Calculated properties

crystal	symmetry	theory	result
Sr2InGeS5	Cmc21	r2SCAN	C44 22.6 GPa; C55 31.7 GPa; C66 33.0 GPa
Nb2AlB6	P6/mmm	r2SCAN	D(E_F) 0.23 per eV per atom
double perovskite K2NaAlH6	-	r²SCAN + SOC	spin-splitting energy ΔE (VB) 0.00 meV; valence-band linear Rashba/Dresselhaus spin-splitting coefficient 0.00 eV Å; spin-orbit-induced spin splitting in the conduction band 0.00 meV; k-linear conduction-band spin-splitting coefficient 0.00 eV Å
Na3BiSc2Te6	C2/m	r²SCAN+rVV10	average volume of sodium atoms by Bader partitioning 10.1 Å^3; average volume of bismuth atoms by Bader partitioning 25.2 Å^3; average volume of scandium atoms by Bader partitioning 12.1 Å^3; average volume of tellurium atoms by Bader partitioning 46.3 Å^3